{"compound": "Zn2MgSi2O7", "space_group": "P-421m", "method": "rigid-ion Morse (force field)", "remark": "without LO-TO splitting", "top optical phonon [cm⁻¹]": 1009}
{"compound": "tetragonal Eu2InBi5", "space_group": "I4/mmm, #139", "method": "r²SCAN", "remark": "not the ground state; without LO-TO splitting", "top optical phonon [cm⁻¹]": 100}